DFT results

With scalar-relativistic CCSD(T), we obtain for a two-atom system of uncharged K and Re in free space (lowest state found, referenced to the free atoms) (remark: not checked against measurements; lacks spin-orbit coupling, which matters here) an interaction potential at an internuclear distance of 1 Å of 143.8 eV, an interaction potential at an internuclear distance of 1.1 Å of 92.60 eV, an interaction potential at an internuclear distance of 1.2 Å of 61.14 eV, an interaction potential at an internuclear distance of 1.3 Å of 41.09 eV, an interaction potential at an internuclear distance of 1.4 Å of 27.78 eV and an interaction potential at an internuclear distance of 1.5 Å of 18.72 eV.

Calculations on a two-atom system of uncharged Nb and W in free space (lowest state found, referenced to the free atoms) with scalar-relativistic PBE0 (remark: not checked against measurements) yield an interaction potential at an internuclear distance of 0.35 Å of 10172.1 eV, an interaction potential at an internuclear distance of 0.4 Å of 6975.8 eV, an interaction potential at an internuclear distance of 0.45 Å of 4888.6 eV, an interaction potential at an internuclear distance of 0.5 Å of 3442.6 eV, an interaction potential at an internuclear distance of 0.6 Å of 1813.2 eV and an interaction potential at an internuclear distance of 0.7 Å of 1031.9 eV.

Calculations on an isolated pair of neutral Ne atoms (lowest electronic state found, relative to the separate atoms) with scalar-relativistic r²SCAN (remark: this method missed its lab check on noble gases' repulsion below 80 eV) yield an interaction potential at an internuclear distance of 0.35 Å of 732.3 eV, an interaction potential at an internuclear distance of 0.4 Å of 514.5 eV, an interaction potential at an internuclear distance of 0.45 Å of 368.7 eV, an interaction potential at an internuclear distance of 0.5 Å of 269.6 eV, an interaction potential at an internuclear distance of 0.6 Å of 153.4 eV and an interaction potential at an internuclear distance of 0.7 Å of 95.84 eV.

With scalar-relativistic CCSD(T), we obtain for a two-atom system of uncharged Ar and Cu in free space (lowest state found, referenced to the free atoms) (remark: not checked against measurements) an interaction potential at an internuclear distance of 1.1 Å of 45.62 eV, an interaction potential at an internuclear distance of 1.2 Å of 29.63 eV, an interaction potential at an internuclear distance of 1.3 Å of 19.07 eV, an interaction potential at an internuclear distance of 1.4 Å of 12.18 eV, an interaction potential at an internuclear distance of 1.5 Å of 7.737 eV and an interaction potential at an internuclear distance of 1.6 Å of 4.916 eV.

With scalar-relativistic Hartree-Fock, we obtain for a two-atom system of uncharged Fe and Sn in free space (lowest state found, referenced to the free atoms) (remark: not checked against measurements) an interaction potential at an internuclear distance of 0.7 Å of 625.1 eV, an interaction potential at an internuclear distance of 0.8 Å of 386.2 eV, an interaction potential at an internuclear distance of 0.9 Å of 250.2 eV, an interaction potential at an internuclear distance of 1 Å of 164.8 eV, an interaction potential at an internuclear distance of 1.1 Å of 109.1 eV and an interaction potential at an internuclear distance of 1.2 Å of 72.41 eV.

With scalar-relativistic LDA, we obtain for a two-atom system of uncharged Ga and Te in free space (lowest state found, referenced to the free atoms) (remark: not checked against measurements) an interaction potential at an internuclear distance of 1.4 Å of 26.89 eV, an interaction potential at an internuclear distance of 1.5 Å of 16.32 eV, an interaction potential at an internuclear distance of 1.6 Å of 9.209 eV, an interaction potential at an internuclear distance of 1.8 Å of 1.223 eV, an interaction potential at an internuclear distance of 2 Å of -2.208 eV and an interaction potential at an internuclear distance of 2.2 Å of -3.451 eV.

Calculations on an isolated pair of neutral N and La atoms (lowest electronic state found, relative to the separate atoms) with scalar-relativistic r²SCAN (remark: not checked against measurements) yield an interaction potential at an internuclear distance of 0.2 Å of 7222.9 eV, an interaction potential at an internuclear distance of 0.25 Å of 4440.9 eV, an interaction potential at an internuclear distance of 0.3 Å of 2925.7 eV, an interaction potential at an internuclear distance of 0.35 Å of 2034.4 eV, an interaction potential at an internuclear distance of 0.4 Å of 1456.0 eV and an interaction potential at an internuclear distance of 0.45 Å of 1055.4 eV.

Calculations on an isolated pair of neutral Fe and Tl atoms (lowest electronic state found, relative to the separate atoms) with scalar-relativistic Hartree-Fock (remark: not checked against measurements) yield an interaction potential at an internuclear distance of 0.8 Å of 466.7 eV and an interaction potential at an internuclear distance of 0.9 Å of 291.2 eV.

With scalar-relativistic CCSD(T), we obtain for an isolated pair of neutral Ca and Lu atoms (lowest electronic state found, relative to the separate atoms) (remark: not checked against measurements; less sure, as one determinant describes the pair poorly) an interaction potential at an internuclear distance of 2.2 Å of 2.716 eV and an interaction potential at an internuclear distance of 2.4 Å of 1.564 eV.

Calculations on a two-atom system of uncharged Mg and Mn in free space (lowest state found, referenced to the free atoms) with scalar-relativistic PBE0 (remark: not checked against measurements) yield an interaction potential at an internuclear distance of 0.15 Å of 10312.5 eV, an interaction potential at an internuclear distance of 0.2 Å of 5876.7 eV, an interaction potential at an internuclear distance of 0.25 Å of 3707.0 eV, an interaction potential at an internuclear distance of 0.3 Å of 2520.7 eV, an interaction potential at an internuclear distance of 0.35 Å of 1712.3 eV and an interaction potential at an internuclear distance of 0.4 Å of 1184.0 eV.

Calculations on a two-atom system of uncharged Ne and Hg in free space (lowest state found, referenced to the free atoms) with scalar-relativistic Hartree-Fock (remark: not checked against measurements) yield an interaction potential at an internuclear distance of 0.6 Å of 683.6 eV, an interaction potential at an internuclear distance of 0.7 Å of 403.4 eV, an interaction potential at an internuclear distance of 0.8 Å of 248.0 eV, an interaction potential at an internuclear distance of 0.9 Å of 157.4 eV, an interaction potential at an internuclear distance of 1 Å of 102.4 eV and an interaction potential at an internuclear distance of 1.1 Å of 67.42 eV.

With scalar-relativistic CCSD(T), we obtain for a two-atom system of uncharged Li and N in free space (lowest state found, referenced to the free atoms) (remark: not checked against measurements) an interaction potential at an internuclear distance of 1.2 Å of 2.170 eV, an interaction potential at an internuclear distance of 1.3 Å of 0.581 eV, an interaction potential at an internuclear distance of 1.4 Å of -0.384 eV and an interaction potential at an internuclear distance of 1.5 Å of -0.932 eV.

With scalar-relativistic CCSD(T), we obtain for a two-atom system of uncharged H and Si in free space (lowest state found, referenced to the free atoms) (remark: not checked against measurements) an interaction potential at an internuclear distance of 0.05 Å of 2939.1 eV, an interaction potential at an internuclear distance of 0.07 Å of 1894.4 eV, an interaction potential at an internuclear distance of 0.1 Å of 1145.1 eV, an interaction potential at an internuclear distance of 0.125 Å of 811.6 eV, an interaction potential at an internuclear distance of 0.15 Å of 599.9 eV and an interaction potential at an internuclear distance of 0.2 Å of 357.9 eV.

Calculations on a two-atom system of uncharged Ge and Pd in free space (lowest state found, referenced to the free atoms) with scalar-relativistic ωB97M-V (remark: not checked against measurements) yield an interaction potential at an internuclear distance of 1.3 Å of 37.95 eV, an interaction potential at an internuclear distance of 1.4 Å of 22.60 eV, an interaction potential at an internuclear distance of 1.5 Å of 12.87 eV, an interaction potential at an internuclear distance of 1.6 Å of 6.731 eV, an interaction potential at an internuclear distance of 1.8 Å of 0.518 eV and an interaction potential at an internuclear distance of 2 Å of -1.655 eV.

With scalar-relativistic ωB97M-V, we obtain for a two-atom system of uncharged P and Os in free space (lowest state found, referenced to the free atoms) (remark: not checked against measurements) an interaction potential at an internuclear distance of 0.6 Å of 878.6 eV, an interaction potential at an internuclear distance of 0.7 Å of 518.5 eV and an interaction potential at an internuclear distance of 0.8 Å of 317.1 eV.

With scalar-relativistic PBE0, we obtain for a two-atom system of uncharged Sn and Ta in free space (lowest state found, referenced to the free atoms) (remark: not checked against measurements) an interaction potential at an internuclear distance of 0.9 Å of 437.8 eV and an interaction potential at an internuclear distance of 1 Å of 277.0 eV.

With scalar-relativistic ωB97M-V, we obtain for a two-atom system of uncharged K and Pd in free space (lowest state found, referenced to the free atoms) (remark: not checked against measurements) an interaction potential at an internuclear distance of 2 Å of 0.526 eV and an interaction potential at an internuclear distance of 2.2 Å of -0.310 eV.

Calculations on an isolated pair of neutral Li and Mo atoms (lowest electronic state found, relative to the separate atoms) with scalar-relativistic CCSD(T) (remark: not checked against measurements; less sure, as one determinant describes the pair poorly) yield an interaction potential at an internuclear distance of 1.6 Å of 3.058 eV, an interaction potential at an internuclear distance of 1.8 Å of 1.155 eV, an interaction potential at an internuclear distance of 2 Å of 0.046 eV, an interaction potential at an internuclear distance of 2.2 Å of -0.581 eV and an interaction potential at an internuclear distance of 2.4 Å of -0.895 eV.

Calculations on an isolated pair of neutral Al and Pb atoms (lowest electronic state found, relative to the separate atoms) with scalar-relativistic Hartree-Fock (remark: not checked against measurements) yield an interaction potential at an internuclear distance of 0.6 Å of 897.0 eV, an interaction potential at an internuclear distance of 0.7 Å of 543.9 eV, an interaction potential at an internuclear distance of 0.8 Å of 343.3 eV and an interaction potential at an internuclear distance of 0.9 Å of 217.0 eV.

Calculations on a two-atom system of uncharged C and Br in free space (lowest state found, referenced to the free atoms) with scalar-relativistic r²SCAN (remark: not checked against measurements) yield an interaction potential at an internuclear distance of 0.125 Å of 9935.9 eV, an interaction potential at an internuclear distance of 0.15 Å of 7158.0 eV, an interaction potential at an internuclear distance of 0.2 Å of 4099.8 eV, an interaction potential at an internuclear distance of 0.25 Å of 2612.9 eV, an interaction potential at an internuclear distance of 0.3 Å of 1789.8 eV and an interaction potential at an internuclear distance of 0.35 Å of 1244.4 eV.

With scalar-relativistic MP2, we obtain for an isolated pair of neutral Mn and Nb atoms (lowest electronic state found, relative to the separate atoms) (remark: not checked against measurements) an interaction potential at an internuclear distance of 0.8 Å of 286.9 eV, an interaction potential at an internuclear distance of 0.9 Å of 160.1 eV and an interaction potential at an internuclear distance of 1 Å of 89.70 eV.

Calculations on an isolated pair of neutral H and Ba atoms (lowest electronic state found, relative to the separate atoms) with scalar-relativistic ωB97M-V (remark: not checked against measurements) yield an interaction potential at an internuclear distance of 1.2 Å of 6.540 eV, an interaction potential at an internuclear distance of 1.3 Å of 3.981 eV, an interaction potential at an internuclear distance of 1.4 Å of 2.157 eV, an interaction potential at an internuclear distance of 1.5 Å of 0.834 eV, an interaction potential at an internuclear distance of 1.6 Å of -0.131 eV and an interaction potential at an internuclear distance of 1.8 Å of -1.329 eV.

With scalar-relativistic ωB97M-V, we obtain for the Cs–Cs pair (neutral atoms, isolated) (lowest state found, referenced to the free atoms) (remark: not checked against measurements) an interaction potential at an internuclear distance of 0.8 Å of 829.0 eV, an interaction potential at an internuclear distance of 0.9 Å of 541.4 eV, an interaction potential at an internuclear distance of 1 Å of 363.5 eV, an interaction potential at an internuclear distance of 1.1 Å of 253.1 eV, an interaction potential at an internuclear distance of 1.2 Å of 181.6 eV and an interaction potential at an internuclear distance of 1.3 Å of 132.9 eV.

With scalar-relativistic PBE0, we obtain for an isolated pair of neutral Rb and Cs atoms (lowest electronic state found, relative to the separate atoms) (remark: not checked against measurements) an interaction potential at an internuclear distance of 1.4 Å of 71.06 eV, an interaction potential at an internuclear distance of 1.5 Å of 52.39 eV, an interaction potential at an internuclear distance of 1.6 Å of 38.32 eV, an interaction potential at an internuclear distance of 1.8 Å of 20.72 eV, an interaction potential at an internuclear distance of 2 Å of 11.34 eV and an interaction potential at an internuclear distance of 2.2 Å of 6.238 eV.

With scalar-relativistic LDA, we obtain for a two-atom system of uncharged Cs and Hf in free space (lowest state found, referenced to the free atoms) (remark: not checked against measurements) an interaction potential at an internuclear distance of 0.4 Å of 8430.9 eV, an interaction potential at an internuclear distance of 0.45 Å of 5810.9 eV, an interaction potential at an internuclear distance of 0.5 Å of 4140.6 eV, an interaction potential at an internuclear distance of 0.6 Å of 2258.4 eV, an interaction potential at an internuclear distance of 0.7 Å of 1288.3 eV and an interaction potential at an internuclear distance of 0.8 Å of 762.8 eV.

With scalar-relativistic ωB97M-V, we obtain for a two-atom system of uncharged Se and Y in free space (lowest state found, referenced to the free atoms) (remark: not checked against measurements) an interaction potential at an internuclear distance of 2.2 Å of -3.982 eV.

With scalar-relativistic Hartree-Fock, we obtain for a two-atom system of uncharged Sc and Mo in free space (lowest state found, referenced to the free atoms) (remark: not checked against measurements) an interaction potential at an internuclear distance of 0.6 Å of 883.4 eV, an interaction potential at an internuclear distance of 0.7 Å of 528.7 eV, an interaction potential at an internuclear distance of 0.8 Å of 313.4 eV, an interaction potential at an internuclear distance of 0.9 Å of 189.6 eV, an interaction potential at an internuclear distance of 1 Å of 119.2 eV and an interaction potential at an internuclear distance of 1.1 Å of 76.91 eV.

Calculations on a two-atom system of uncharged W and Tl in free space (lowest state found, referenced to the free atoms) with scalar-relativistic CCSD(T) (remark: not checked against measurements; lacks spin-orbit coupling, which matters here) yield an interaction potential at an internuclear distance of 1.2 Å of 140.8 eV, an interaction potential at an internuclear distance of 1.3 Å of 93.57 eV, an interaction potential at an internuclear distance of 1.6 Å of 27.68 eV, an interaction potential at an internuclear distance of 1.8 Å of 11.88 eV, an interaction potential at an internuclear distance of 2.2 Å of 0.800 eV and an interaction potential at an internuclear distance of 2.4 Å of -0.992 eV.

With scalar-relativistic r²SCAN, we obtain for a two-atom system of uncharged La and Ir in free space (lowest state found, referenced to the free atoms) (remark: not checked against measurements; r2SCAN's free La atom has a configuration that isn't the lowest in ωB97M-V; lacks spin-orbit coupling, which matters here) an interaction potential at an internuclear distance of 1.8 Å of -2.353 eV and an interaction potential at an internuclear distance of 2 Å of -6.345 eV.

Calculations on an isolated pair of neutral Zn and Hf atoms (lowest electronic state found, relative to the separate atoms) with scalar-relativistic CCSD(T) (remark: not checked against measurements) yield an interaction potential at an internuclear distance of 0.9 Å of 251.9 eV.

With scalar-relativistic CCSD(T), we obtain for an isolated pair of neutral Li and Zn atoms (lowest electronic state found, relative to the separate atoms) (remark: not checked against measurements) an interaction potential at an internuclear distance of 0.07 Å of 10996.0 eV, an interaction potential at an internuclear distance of 0.1 Å of 6442.8 eV, an interaction potential at an internuclear distance of 0.125 Å of 4499.3 eV, an interaction potential at an internuclear distance of 0.15 Å of 3283.9 eV, an interaction potential at an internuclear distance of 0.2 Å of 1883.2 eV and an interaction potential at an internuclear distance of 0.25 Å of 1154.6 eV.

With scalar-relativistic ωB97M-V, we obtain for a two-atom system of uncharged O and Pd in free space (lowest state found, referenced to the free atoms) (remark: not checked against measurements) an interaction potential at an internuclear distance of 1.1 Å of 24.97 eV, an interaction potential at an internuclear distance of 1.2 Å of 13.57 eV, an interaction potential at an internuclear distance of 1.3 Å of 6.622 eV, an interaction potential at an internuclear distance of 1.4 Å of 2.430 eV, an interaction potential at an internuclear distance of 1.5 Å of -0.009 eV and an interaction potential at an internuclear distance of 1.6 Å of -1.312 eV.